Calculated properties

Task: estimate the DFT-r2SCAN result for Er2Ti2O7 pyrochlore.
Answer: average Bader volume of Er 12.4 Å^3, average Bader volume of Ti 6.8 Å^3 and average Bader volume of O 12.5 Å^3

Task: estimate the r2SCAN+U result for double perovskite Ba2CoWO6.
Answer: average Bader volume of Ba 21.1 Å^3, average Bader volume of Co 9.2 Å^3, average Bader volume of W 8.4 Å^3 and average Bader volume of O 12.4 Å^3